crystal & case & theory & remark & areal density of contacts from the film's Zr to the electrode's Ru [per nm²] & shortest length of contacts from the film's Zr to the electrode's Ru [Å] & mean length of contacts from the film's Zr to the electrode's Ru [Å] & areal density of contacts from the film's Hf to the electrode's Ru [per nm²] & shortest length of contacts from the film's Hf to the electrode's Ru [Å] & mean length of contacts from the film's Hf to the electrode's Ru [Å] \\
\hline
a shorted capacitor of polar (Pca21) Hf0.5Zr0.5O2 (001) between RuAl(110) electrodes & 8 cation planes thick, ordered alloy, CsCl-type RuAl strained to fit the film, abrupt single-domain model, polarization counted from cubic fluorite, with 1/2 O added and 1/2 H added for each outermost cation at its top interface, polarized away from the top interface, at the interface that the polarization points toward & r2SCAN+rVV10 & not checked against measurements; the film reconstructed here & 7.6 & 2.49 & 3.03 & 7.6 & 2.59 & 3.11 \\